* InAlP2 (space group P-4m2) in which Zn replaces 3.12% of the Al atoms (3.4×10²⁰ cm⁻³), neutral dopants arranged periodically in an ordered alloy, fixed undoped r2SCAN cell, without spin-orbit interaction: LAK on r²SCAN geometries (remark: not checked against measurements) distance of the Fermi level below the top of the valence band when as many holes are added to the undoped host's rigid bands 0.142 eV, density of states at EF with the host bands unperturbed and EF shifted to give the same hole concentration 4.5e+21 per eV per cm³
* InAlP2 (space group P-4m2) in which Be replaces 6.25% of the Al atoms (6.8×10²⁰ cm⁻³), neutral dopants arranged periodically in an ordered alloy, fixed undoped r2SCAN cell, without spin-orbit interaction: HSE06 on r²SCAN geometries (remark: not checked against measurements) energy difference between the valence band edge and the Fermi level (Ev − EF) 0.232 eV, CBM position above EF 2.452 eV